- Bi₂₅GaO₃₉ in P1: r2SCAN electron density-of-states effective mass 1.6 m_0, effective density of states at the conduction band edge at 300 K 5e+19 cm⁻³, energy separation to the next conduction band 0.01 eV, hole eff. mass 2.6 m_0, m_dh* 2.5 m_0, effective density of states in the valence band at 300 K 9.7e+19 cm⁻³
- Na5CuO2S in P4/mmm: r2SCAN electron density-of-states effective mass 0.64 m_0, effective density of states at the conduction band edge at 300 K 1.3e+19 cm⁻³, energy separation to the next conduction band 2.14 eV, hole eff. mass 7.5 m_0, m_dh* 10 m_0, effective density of states in the valence band at 300 K 8.3e+20 cm⁻³
- K₂MnP₂O₇ in P2₁/c: r2SCAN+U electron density-of-states effective mass 0.51 m_0, effective density of states at the conduction band edge at 300 K 9.3e+18 cm⁻³, energy separation to the next conduction band of the same spin 0.66 eV, hole eff. mass 24 m_0, m_dh* 16 m_0, effective density of states in the valence band at 300 K 1.6e+21 cm⁻³
- LiRhP₄O₁₂ in C2/c: r2SCAN electron density-of-states effective mass 2.5 m_0, effective density of states at the conduction band edge at 300 K 9.8e+19 cm⁻³, energy separation to the next conduction band 0.37 eV, hole eff. mass 28 m_0, m_dh* 22 m_0, effective density of states in the valence band at 300 K 2.5e+21 cm⁻³
- SrMgSe₂ in R-3m: r2SCAN+rVV10 electron density-of-states effective mass 1.0 m_0, effective density of states at the conduction band edge at 300 K 2.6e+19 cm⁻³, energy separation to the next conduction band 1.06 eV, hole eff. mass 0.55 m_0, m_dh* 0.62 m_0, effective density of states in the valence band at 300 K 1.2e+19 cm⁻³
- Co₂CrO₅ in C2/c: r2SCAN+U electron density-of-states effective mass 7.2 m_0, effective density of states at the conduction band edge at 300 K 4.8e+20 cm⁻³, energy separation to the next conduction band of the same spin 0.12 eV, hole eff. mass 1.9 m_0, m_dh* 2.6 m_0, effective density of states in the valence band at 300 K 1e+20 cm⁻³
- NaCuAl₂Se₄ in I-42m: r2SCAN electron density-of-states effective mass 0.21 m_0, effective density of states at the conduction band edge at 300 K 2.4e+18 cm⁻³, energy separation to the next conduction band 0.80 eV, hole eff. mass 1.9 m_0, m_dh* 7.1 m_0, effective density of states in the valence band at 300 K 4.7e+20 cm⁻³
- Rb₂KAs₂Cl₉ in P321: r2SCAN+rVV10 electron density-of-states effective mass 1.6 m_0, effective density of states at the conduction band edge at 300 K 5.1e+19 cm⁻³, energy separation to the next conduction band 0.19 eV, hole eff. mass 1.1 m_0, m_dh* 1.7 m_0, effective density of states in the valence band at 300 K 5.3e+19 cm⁻³
- K₂CaZn₂O₄ in C2/m: r2SCAN electron density-of-states effective mass 0.39 m_0, effective density of states at the conduction band edge at 300 K 6.1e+18 cm⁻³, energy separation to the next conduction band 3.10 eV, hole eff. mass 3.0 m_0, m_dh* 8.7 m_0, effective density of states in the valence band at 300 K 6.5e+20 cm⁻³
- BaSrLaWO₆ in P-1: r2SCAN+U electron density-of-states effective mass 1.4 m_0, effective density of states at the conduction band edge at 300 K 4.2e+19 cm⁻³, energy separation to the next conduction band of the same spin 0.00 eV, separation between the spin-up and spin-down conduction band minima 0.29 eV, hole eff. mass 5.5 m_0, m_dh* 4.4 m_0
- Rb₂Ba₃Br₈ in C2/m: r2SCAN+rVV10 electron density-of-states effective mass 0.44 m_0, effective density of states at the conduction band edge at 300 K 7.4e+18 cm⁻³, energy separation to the next conduction band 0.46 eV, hole eff. mass 9.2 m_0, m_dh* 14 m_0, effective density of states in the valence band at 300 K 1.4e+21 cm⁻³
- HgP₂ in P2₁/c: r2SCAN electron density-of-states effective mass 0.22 m_0, effective density of states at the conduction band edge at 300 K 2.5e+18 cm⁻³, energy separation to the next conduction band 0.46 eV, hole eff. mass 0.26 m_0, m_dh* 0.61 m_0, effective density of states in the valence band at 300 K 1.2e+19 cm⁻³